compound  system  functional  remark  result
beta-Ga2O3  complex of aluminum incorporated on the gallium sublattice and magnesium incorporated on the gallium sublattice (Al(Ga)–Mg(Ga)), charge +1, spin 1, on the Ga site with 6 O at a mean 2.00 Å and the Ga site with 6 O at a mean 2.00 Å, about C1 symmetry, nucleus: O with 2 Ga at 1.86 to 1.87 Å and 1 Al at 1.88 Å, 5.12 Å from the atom with the most spin  PBEsol on HSE06 geometries  -  isotropic hyperfine interaction with the oxygen-17 nucleus -4.26 MHz; anisotropic ¹⁷O hyperfine coupling constant b (A∥ = a + 2b) -8.23 MHz; eQV_zz/h at the ¹⁷O nucleus 4.65 MHz; Voronoi spin population of the atom 0.105 electrons
SiH3N(CH3)2(ads) → SiH2N(CH3)2(ads) + H(ads) over F-precovered (12.3 per nm²) Ru/Si-terminated RuSi(110) of the CsCl type  0.97 nm² cell  harmonic transition-state theory on RPBE//rev-vdW-DF2  the surface itself rearranges; the layer rearranges into a lower form than its reference; an adsorbed state may be short-lived; it may split as it lands; the layer has a lower arrangement that the search missed; counts from the reactant's rearranged layer; may include a further rebuilding of the surface; may be too fast, as any rise to the separated fragments isn't counted  log10(kf/s⁻¹) at 200 °C 8.3; log10(kf/s⁻¹) at 300 °C 9.2; log10(kf/s⁻¹) at 400 °C 9.8
HF-covered rutile SnO2(110) (3.1 HF/nm², initially bare)  1.29 nm² cell  r2SCAN+rVV10  sensitive to the slab's thickness  number of broken back bonds per cell 0
HCOOH* dissociation into HCO* and OH* on Ru(0001) with 2.9 preadsorbed CH2CHCH2 per nm²  1.02 nm² cell  harmonic transition-state theory on RPBE//rev-vdW-DF2  -  log10(kf/s⁻¹) at 200 °C 7.7; log10(kf/s⁻¹) at 300 °C 8.5; log10(kf/s⁻¹) at 400 °C 9.1